Crystal; Case; Functional; Remark; Trap depth E_c − E_t (0/2−) [eV]; Trap level E_t − E_v (0/2−) [eV]
interstitial O in a-InGaZnO₄ at a reduced density of 5.24 g/cm³; at a site where it rests at charge 0 as a peroxide ion, with O bonded to Ga at 1.93 Å, Zn at 2.25 Å, In at 2.48 Å, and O bonded to Zn at 2.11 Å, In at 2.15 Å, Zn at 2.38 Å; HISS; "a learned potential made the glass; not checked against measurements, and a related check on crystals missed; one site in one model"; 1.57; 1.98